Computed values

crystal & symmetry & theory & result \\
\hline
BaRhGe3 & I4mm, no. 107 & r²SCAN & shear modulus 42.5 GPa; Young's modulus 109 GPa; Poisson ratio 0.29; density 7.17 g/cm³; hydrostatic bulk modulus 85.3 GPa; universal anisotropy index 0.01 \\
Sc4Sb3 & I-43d & r²SCAN & shear modulus 40.0 GPa; Young's modulus 102 GPa; Poisson ratio 0.28; density 5.47 g/cm³; hydrostatic bulk modulus 76.0 GPa; universal anisotropy index 0.10 \\
KCo2Se2 & I4/mmm & r²SCAN & mean Bader basin volume (K) 20.5 Å³; mean Bader basin volume (Co) 12.8 Å³; mean Bader basin volume (Se) 29.2 Å³ \\
SmFeB4 & Pbam, no. 55 & r²SCAN & shear modulus 177 GPa; Young's modulus 404 GPa; Poisson ratio 0.14; density 6.90 g/cm³; hydrostatic bulk modulus 187 GPa; universal anisotropy index 0.14 \\
Zr2Ti2N3 & C2/m, no. 12 & r²SCAN & elastic constant (C44) 138 GPa; elastic constant (C55) 113 GPa; elastic constant (C66) 163 GPa; elastic constant (C15) 37.1 GPa; elastic constant (C25) -13.9 GPa; elastic constant (C35) 2.4 GPa \\
ErCrTeO6 & P-31c, no. 163 & r2SCAN+U & electrons per atom (filled shells, Er 5d) 1.1; band centre from the valence band top (filled shells, Er 5d) -3.90 eV; electrons per atom (filled shells, Cr 3d) 4.1; band centre from the valence band top (filled shells, Cr 3d) -1.97 eV; electrons per atom (filled shells, Te 5s) 0.7; band centre from the valence band top (filled shells, Te 5s) -9.99 eV \\
Y2FeAu & P4/mmm, no. 123 & r²SCAN & magnetic moment 0.00 μB/atom \\
Sr3Pd4Al4 & Immm, no. 71 & r²SCAN & states at the Fermi level per eV per atom of its element (Sr 4d) 0.30; states at the Fermi level per eV per atom of its element (Pd 4d) 0.13; states at the Fermi level per eV per atom of its element (Al 3p) 0.52 \\
CuMg2F6 & P42/mnm & r2SCAN+U & quadrupole coupling size (Mg) 5.46 MHz; highest NQR line (Mg) 1.49 MHz \\
A15 Mo3Al & Pm-3n & r²SCAN & states at the Fermi level per eV per atom of its element (Mo 4d) 0.50; states at the Fermi level per eV per atom of its element (Al 3p) 0.15 \\
La2IrCu & P4/mmm, no. 123 & r²SCAN & reflectance (450 nm) 52 %; reflectance (550 nm) 56 %; reflectance (633 nm) 49 %; reflectance (650 nm) 47 % \\
ScNiIrSi3 & I4/mmm, no. 139 & r²SCAN & mean interband ε2 from 800 to 2500 nm 30 \\
K3CeCl6 & R-3, no. 148 & HSE & computed band gap 4.87 eV \\
Ta2FeRu5B2 & P4/mbm, no. 127 & r²SCAN & elastic constant (C11) 481 GPa; elastic constant (C12) 208 GPa; elastic constant (C13) 183 GPa; elastic constant (C33) 501 GPa; elastic constant (C44) 161 GPa; elastic constant (C66) 165 GPa \\
LaRh2In2 & P4/nmm, no. 129 & r²SCAN & mean Bader charge (La) 1.63 e; mean Bader charge (Rh) -1.04 e; mean Bader charge (In) 0.22 e \\
Hf3Co2Pd & P4/mmm & r²SCAN & bulk modulus 152 GPa \\
YNiPuO6 & P-31c, no. 163 & r2SCAN+U shifted to the HSE06 gap & refractive index at long wavelengths 2.32; electronic permittivity 5.37; refractive index at 589 nm 2.50; birefringence at long wavelengths 0.135; birefringence at 589 nm 0.185; onset of direct absorption at 1 per μm 2.74 eV \\
Ba2InTiSe5 & Cmc21 & r2SCAN+rVV10 & volume 28.2 Å³/atom \\
SrBi2S4 & R-3m & HSE & computed band gap 1.76 eV \\
C16H11NOS & Cc, no. 9 & r2SCAN+rVV10 & mean Bader basin volume (C) 10.5 Å³; mean Bader basin volume (H) 6.5 Å³; mean Bader basin volume (O) 17.1 Å³; mean Bader basin volume (N) 15.2 Å³; mean Bader basin volume (S) 25.2 Å³ \\
YCmS3 & Cmcm, no. 63 & HSE & computed band gap 1.65 eV \\
CaSn3Te4 & Cmmm, no. 65 & r2SCAN+rVV10 & mean Bader charge (Ca) 1.45 e; mean Bader charge (Sn) 0.73 e; mean Bader charge (Te) -0.91 e \\
AgTe4Se7 & Cm & r2SCAN+rVV10 & states at Fermi level with spin-orbit coupling 0.35 per eV per atom \\
Hf2RuPdBi2 & I-42d, no. 122 & r2SCAN shifted to the HSE06 gap & computed onset above band gap 0.06 eV; onset of direct absorption at 10 per μm 1.58 eV; direct absorption at 589 nm 24 per μm; efficiency of an ideal solar cell 0.5 μm thick by direct absorption 16.3 % \\